{"formula": "sublimation 1/2 Mg2(C9H20NSi)4(s) → MgC18H40N2Si2(g) (C9H20NSi has SMILES C[Si](C)(C)[N-]C1CCCCC1)", "case": "molecular crystal, space group P-1, 1 formula unit per primitive cell", "xc": "rev-vdW-DF2", "remark": "this method missed its lab check on differences between like compounds; probably too high, as the crystal has no thermal expansion or disorder; a very soft mode may overstate the entropy and pressure", "entropy change from crystal to vapour at 298 K and a pressure of 1 bar [J/(mol K)]": 320}
{"formula": "solid-phase Mn(C9H9S)(CO)3", "case": "molecular crystal, space group P21/m, 2 formula units per primitive cell", "xc": "rev-vdW-DF2", "remark": "this method missed its lab check on differences between like compounds; probably too high, as the crystal has no thermal expansion or disorder", "entropy change from crystal to vapour at 298 K and a pressure of 1 bar [J/(mol K)]": 224}
{"formula": "solid Cr(C6H6FN)(CO)3 (C6H6FN has SMILES Nc1ccc(F)cc1)", "case": "molecular crystal, space group Pnma, 4 formula units per primitive cell", "xc": "rev-vdW-DF2", "remark": "this method missed its lab check on differences between like compounds; probably too high, as the crystal has no thermal expansion or disorder; a very soft mode may overstate the entropy and pressure", "entropy change from crystal to vapour at 298 K and a pressure of 1 bar [J/(mol K)]": 226}